Al substituting for Mn in MnTe2 [P-3m1] (1 in 9) was studied in r2SCAN+rVV10, where its lattice constant a equals 3.916 Å, its lattice constant c equals 5.986 Å, its mean distance from the doped site to its 6 nearest neighbours equals 2.749 Å and its change in volume per atom equals 0.851 %.